When an ordered monolayer of the phosphonic acid C10H6F17O3P (R-PO(OH)2 → RPO3H* + ½ H2, R = 1H,1H,2H,2H-perfluorodecyl) on clean Pd(111) (2.54 molecules per nm², 1 per cell) is calculated with BEEF-vdW on rev-vdW-DF2 geometries (remark: this kind of calculation missed its lab check; r2SCAN+rVV10's magnetism here may be an artefact; such changes were mostly too negative; without spin, though the layer may be magnetic), the work function difference (coated minus uncoated) is 0.63 eV.

We ran BEEF-vdW on rev-vdW-DF2 geometries on an ordered monolayer of the amine C18H39N (R-NH2 → RNH2*, R = octadecyl) on bare GaN(10-10) (2.43 molecules per nm², 2 per cell) (remark: this kind of calculation missed its lab check; such changes were mostly too negative; protons moved, so the layer isn't quite the equation's product) and found that its change in work function after coating, taken as the vacuum-level step with band bending neglected is -0.45 eV.

When an ordered monolayer of the phosphonic acid C4H11O3P (R-PO(OH)2 → RPO3H* + ½ H2, R = butyl) on clean Cu(110) (3.19 molecules per nm², 2 per cell) is calculated with optB88-vdW on rev-vdW-DF2 geometries (remark: this kind of calculation missed its lab check; such changes were mostly too negative; noisy by about 0.05 eV; a thicker slab binds a little more weakly), the work function difference (coated minus uncoated) is -0.93 eV.

We ran rev-vdW-DF2 on an ordered monolayer of the sulfonic acid C10H5F17O3S (R-SO3H → RSO3* + ½ H2, R = 1H,1H,2H,2H-perfluorodecyl) on clean Al(111) (2.9 molecules per nm², 1 per cell) (remark: this kind of calculation missed its lab check; such changes were mostly too negative; a thicker slab binds a little more weakly) and found that its work function difference (coated minus uncoated) is 0.08 eV.

When an ordered monolayer of the thiol C12H10S (R-SH → RS* + H*, R = biphenyl-4-yl, H* on a surface anion) on clean rutile TiO2(110) slab (5.23 molecules per nm², 2 per cell) is calculated with optB88-vdW on rev-vdW-DF2 geometries (remark: this kind of calculation missed its lab check; sensitive to the slab's thickness; such changes were mostly too negative; not every molecule is bonded to the surface; protons moved, so the layer isn't quite the equation's product; may be far off, as the layer closes the slab's gap), the change in work function after coating, taken as the vacuum-level step with band bending neglected is -0.89 eV.

We ran r2SCAN+rVV10 on rev-vdW-DF2 geometries on an ordered monolayer of the carboxylic acid C8H8O2 (R-COOH → RCOO* + H*, R = benzyl, H* on a surface anion) on HfO2(001) (monoclinic, clean surface) (3.79 molecules per nm², 2 per cell) (remark: this kind of calculation missed its lab check; such changes were mostly too negative; the surface may rebuild to a lower form; includes a rearrangement of the surface) and found that its change in work function after coating, taken as the vacuum-level step with band bending neglected is -1.66 eV.

When an ordered monolayer of the phosphonic acid C12H27O3P (R-PO(OH)2 → RPO3* + H2, R = dodecyl) on clean Ni(111) (4.81 molecules per nm², 1 per cell) is calculated with BEEF-vdW on rev-vdW-DF2 geometries (remark: this kind of calculation missed its lab check; such changes were mostly too negative), the work function difference (coated minus uncoated) is -0.98 eV.

We ran BEEF-vdW on rev-vdW-DF2 geometries on an ordered monolayer of the phosphonic acid C11H25O3P (R-PO(OH)2 → RPO3H* + ½ H2, R = undecyl) on bare Au(111) (3.92 molecules per nm², 2 per cell) (remark: this kind of calculation missed its lab check; such changes were mostly too negative; without the herringbone reconstruction) and found that its work function difference (coated minus uncoated) is -0.38 eV.

We ran optB88-vdW on rev-vdW-DF2 geometries on an ordered monolayer of the phosphonic acid C4H11O3P (R-PO(OH)2 → RPO3* + H2, R = butyl) on clean Pt(111) (5 molecules per nm², 1 per cell) (remark: this kind of calculation missed its lab check; such changes were mostly too negative; noisy by about 0.05 eV) and found that its work function difference (coated minus uncoated) is -1.70 eV.

When an ordered monolayer of the carboxylic acid C7H6O2 (R-COOH → RCOO* + H*, R = phenyl, H* on a surface anion) on bare wurtzite ZnO(10-10) (2.98 molecules per nm², 1 per cell) is calculated with optB88-vdW on rev-vdW-DF2 geometries (remark: this kind of calculation missed its lab check; such changes were mostly too negative), the change in work function after coating, taken as the vacuum-level step with band bending neglected is -0.90 eV.

We ran rev-vdW-DF2 on an ordered monolayer of the amine C12H27N (R-NH2 → RNH2*, R = dodecyl) on bare (10-10) surface of AlN (2.59 molecules per nm², 2 per cell) (remark: this kind of calculation missed its lab check; such changes were mostly too negative; protons moved, so the layer isn't quite the equation's product) and found that its change in work function after coating, taken as the vacuum-level step with band bending neglected is -0.95 eV.

We ran r2SCAN+rVV10 on rev-vdW-DF2 geometries on an ordered monolayer of the phosphonic acid C18H39O3P (R-PO(OH)2 → RPO3H* + ½ H2, R = octadecyl) on clean Ru(0001) (4.54 molecules per nm², 2 per cell) (remark: this kind of calculation missed its lab check; such changes were mostly too negative) and found that its work function difference (coated minus uncoated) is -2.66 eV.

When an ordered monolayer of the phosphonic acid C18H39O3P (R-PO(OH)2 → RPO3* + H2, R = octadecyl) on bare (110) surface of NiAl (4.33 molecules per nm², 1 per cell) is calculated with BEEF-vdW on rev-vdW-DF2 geometries (remark: this kind of calculation missed its lab check; such changes were mostly too negative), the work function difference (coated minus uncoated) is -1.92 eV.

We ran rev-vdW-DF2 on an ordered monolayer of the sulfonic acid C4H10O3S (R-SO3H → RSO3* + ½ H2, R = butyl) on bare Rh(111) (3.22 molecules per nm², 1 per cell) (remark: this kind of calculation missed its lab check; such changes were mostly too negative) and found that its work function difference (coated minus uncoated) is -2.16 eV.

When an ordered monolayer of the carboxylic acid C9H18O2 (R-COOH → RCOO* + H*, R = octyl, H* on a surface anion) on bare hexagonal La2O3(0001) (3.74 molecules per nm², 2 per cell) is calculated with BEEF-vdW on rev-vdW-DF2 geometries (remark: this kind of calculation missed its lab check; such changes were mostly too negative; includes a rearrangement of the surface), the change in work function after coating, taken as the vacuum-level step with band bending neglected is -0.84 eV.

We ran optB88-vdW on rev-vdW-DF2 geometries on an ordered monolayer of the carboxylic acid C7H5F9O2 (R-COOH → RCOO* + ½ H2, R = 1H,1H,2H,2H-perfluorohexyl) on bare TiN(100) (3.74 molecules per nm², 2 per cell) (remark: this kind of calculation missed its lab check; such changes were mostly too negative; noisy by about 0.05 eV) and found that its work function difference (coated minus uncoated) is 2.21 eV.

We ran BEEF-vdW on rev-vdW-DF2 geometries on an ordered monolayer of the aminosilane C15H35NOSi (O-H* + R-SiMe2(NMe2) → O-SiMe2R* + HNMe2, R = 11-hydroxyundecyl) on OH/NH-terminated β-Si3N4(0001) (6.0 and 6.0 nm⁻², respectively) (2 molecules per nm², 1 per cell) (remark: this kind of calculation missed its lab check; such changes were mostly too negative) and found that its change in work function after coating, taken as the vacuum-level step with band bending neglected is -1.56 eV.

When an ordered monolayer of the amine C10H6F17N (R-NH2 → RNH2*, R = 1H,1H,2H,2H-perfluorodecyl) on clean Ir(111) (3.14 molecules per nm², 2 per cell) is calculated with rev-vdW-DF2 (remark: this kind of calculation missed its lab check; such changes were mostly too negative), the work function difference (coated minus uncoated) is -1.69 eV.

We ran optB88-vdW on rev-vdW-DF2 geometries on an ordered monolayer of the amine C12H27N (R-NH2 → RNH2*, R = dodecyl) on bare β-Ga2O3(010) (1.46 molecules per nm², 1 per cell) (remark: this kind of calculation missed its lab check; such changes were mostly too negative) and found that its change in work function after coating, taken as the vacuum-level step with band bending neglected is -0.93 eV.

When an ordered monolayer of the alkene C8H8 (Si-H* + R-CH=CH2 → Si-CH2CH2R*, R = phenyl) on Si(110), with one H on each top Si atom (3.19 molecules per nm², 2 per cell) is calculated with BEEF-vdW on rev-vdW-DF2 geometries (remark: this kind of calculation missed its lab check; such changes were mostly too negative), the change in work function after coating, taken as the vacuum-level step with band bending neglected is -0.26 eV.

We ran optB88-vdW on rev-vdW-DF2 geometries on an ordered monolayer of the alkyne C12H5F17 (R-C≡CH → RCC* + ½ H2, R = 1H,1H,2H,2H-perfluorodecyl) on bare (110) surface of RuAl (3.19 molecules per nm², 2 per cell) (remark: this kind of calculation missed its lab check; r2SCAN+rVV10's magnetism here may be an artefact; such changes were mostly too negative; noisy by about 0.05 eV) and found that its work function difference (coated minus uncoated) is 1.02 eV.

When an ordered monolayer of the alcohol C10H5F17O (R-OH → RO* + H*, R = 1H,1H,2H,2H-perfluorodecyl, H* on a surface anion) on bare tetragonal SrTiO3(001), SrO-ended (2.2 molecules per nm², 2 per cell) is calculated with BEEF-vdW on rev-vdW-DF2 geometries (remark: this kind of calculation missed its lab check; such changes were mostly too negative), the change in work function after coating, taken as the vacuum-level step with band bending neglected is 1.52 eV.

We ran optB88-vdW on rev-vdW-DF2 geometries on an ordered monolayer of the phosphonic acid C8H19O3P (R-PO(OH)2 → RPO3H* + H*, R = octyl, H* on a surface anion) on bare (100) surface of MgO (4.55 molecules per nm², 2 per cell) (remark: this kind of calculation missed its lab check; such changes were mostly too negative; protons moved, so the layer isn't quite the equation's product; the molecules pull a cation off the surface, and may etch it) and found that its change in work function after coating, taken as the vacuum-level step with band bending neglected is 0.08 eV.

When an ordered monolayer of the alkyne C12H5F17 (R-C≡CH → RCC* + ½ H2, R = 1H,1H,2H,2H-perfluorodecyl) on clean Co(0001) (2.72 molecules per nm², 1 per cell) is calculated with rev-vdW-DF2 (remark: this kind of calculation missed its lab check; such changes were mostly too negative), the work function difference (coated minus uncoated) is 0.34 eV.